[SevenNet-0 (machine-learned potential)] orthorhombic MgScGaSe4 (P222, orthorhombic): E_form = -1.1 eV/atom
[BEEF-vdW] tetragonal SnGeSe4 (P-42c, tetragonal) (remark: doubtful: it includes the strain energy of another functional's geometry): E_form = -0.3 eV/atom
[PET-OMAD-S (machine-learned potential)] cubic Nb3S (Pm-3n, cubic): E_form = -0.2 eV/atom
[DFT-r2SCAN] orthorhombic SnPtO4 (Cmmm, orthorhombic): E_form = -1.2 eV/atom
[MACE-MPA-0 (machine-learned potential)] NiCuAl2 (R3m): E_form = -0.1 eV/atom
[PET-OMat-S (machine-learned potential)] tetragonal ScRhCoSi2 (I-4m2, tetragonal): E_form = -0.9 eV/atom
[MACE-MPA-0 (machine-learned potential)] orthorhombic CrMo2WPt4Pd4 (Pmm2, orthorhombic): E_form = -0.2 eV/atom
[SevenNet-0 (machine-learned potential)] tetragonal La2Nb2O5S2 (I4/mmm, tetragonal): E_form = -2.6 eV/atom